First-principles data

TiPdSi2 [Pmc2_1, no. 26]; AM05; calculated band gap 0.00 eV
In2AsN [P4/mmm, no. 123]; DFT-PBE (remark: doubtful: it includes the strain energy of another functional's geometry); energy of mixing from InN and InAs in the Fm-3m structure 407.9 meV/atom
ordered Zr0.25Ti0.75N (11-20) [R-3m, no. 166], 6.1 Å thick layer; DFT-PBE; work function 3.11 eV
Nb3Mo3C5N [P31m, no. 157], Bi_Nb center, with 11.1% bismuth; DFT (LDA) (remark: doubtful: the result may owe much to the strain of another method's geometry); density of states within about 0.4 eV of the Fermi level 0.453 states/eV per atom
Hf2Zr3NbN6 [P2/m, no. 10], O_i (q = 0) center, 24-atom simulation cell; RPBE; density of states within about 0.4 eV of the Fermi level 0.281 states/eV per atom
ordered Mg0.5Zn0.5I2 [P2/m, no. 10], 2D sheet, layer count 2; r2SCAN+D3(BJ); electron affinity 4.06 eV
Li2AuAlAs2 [R3m]; DFT-r2SCAN; density of states within about 0.4 eV of the Fermi level 0.092 states/eV per atom
TiV2WO10 [Pmn2_1, no. 31]; DFT-PBEsol (remark: doubtful); hole mass (harmonic mean over directions) 2.172 m_e